Computed values

AbA BcB CaC AbA BcB CaC homostructure of 6 MoSe2 layers, sites lettered from the bottom, anions in capitals; HSE06 on r2SCAN+rVV10 geometries (remark: not checked against measurements); VBM weight on layer 6 from the bottom: 16 %; E_CBM(0.56 Γ→K) − E_vac (top side): -4.075 eV; CBM weight on layer 1 from the bottom: 23 %; CBM weight on layer 2 from the bottom: 38 %; CBM weight on layer 3 from the bottom: 26 %; CBM weight on layer 4 from the bottom: 10 %
AbA BcB CaC AbA BcB CaC homostructure of 6 WS2 layers, sites lettered from the bottom, anions in capitals; rev-vdW-DF2 with spin-orbit coupling (remark: not checked against measurements); VBM weight on layer 6 from the bottom: 16 %; E_CBM(0.53 Γ→K) − E_vac (top side): -4.605 eV; CBM weight on layer 1 from the bottom: 32 %; CBM weight on layer 2 from the bottom: 39 %; CBM weight on layer 3 from the bottom: 21 %; CBM weight on layer 4 from the bottom: 7 %
6-layer stack of InSe in AbbA BccB AbbA BccB AbbA BccB stacking, sites lettered from the bottom, anions in capitals; HSE06 on r2SCAN+rVV10 geometries (remark: not checked against measurements); VBM weight on layer 6 from the bottom: 7 %; E_CBM(Γ) − E_vac (top side): -4.469 eV; CBM weight on layer 1 from the bottom: 10 %; CBM weight on layer 2 from the bottom: 18 %; CBM weight on layer 3 from the bottom: 23 %; CBM weight on layer 4 from the bottom: 23 %
an 8-layer stack of BN in Ab Bc Ca Ab Bc Ca Ab Bc stacking, sites lettered from the bottom, anions in capitals; HSE06 on r2SCAN+rVV10 geometries (remark: not checked against measurements); VBM weight on layer 6 from the bottom: 0.00 %; VBM weight on layer 7 from the bottom: 0.00 %; VBM weight on layer 8 from the bottom: 0.00 %; CBM at M vs. vacuum (top surface): -0.877 eV; CBM weight on layer 1 from the bottom: 0.00 %; CBM weight on layer 2 from the bottom: 0.00 %
AbA BcB CaC AbA BcB CaC AbA polytype of 7-layer MoS2, sites lettered from the bottom, anions in capitals; HSE06 on r2SCAN+rVV10 geometries (remark: not checked against measurements); VBM weight on layer 6 from the bottom: 40 %; VBM weight on layer 7 from the bottom: 13 %; CBM energy at the K point referenced to the top-surface vacuum level: -4.519 eV; CBM weight on layer 1 from the bottom: 100 %; CBM weight on layer 2 from the bottom: 0.00 %; CBM weight on layer 3 from the bottom: 0.00 %
8-layer stack of H-MoTe2 in AbA BcB CaC AbA BcB CaC AbA BcB stacking, sites lettered from the bottom, anions in capitals; r2SCAN+rVV10 (remark: not checked against measurements); VBM weight on layer 6 from the bottom: 22 %; VBM weight on layer 7 from the bottom: 52 %; VBM weight on layer 8 from the bottom: 22 %; E_CBM(0.60 Γ→K) − E_vac (top side): -4.270 eV; CBM weight on layer 1 from the bottom: 28 %; CBM weight on layer 2 from the bottom: 40 %